When arsenic (space group C2/m) is calculated with r2SCAN+D3(BJ), the average As-site bond length (3 nearest neighbors) is 2.512 Å.

We ran HSE06+D3 on lithium metaarsenite (space group P2_1/m) and found that its average As-site bond length (3 nearest neighbors) is 1.813 Å.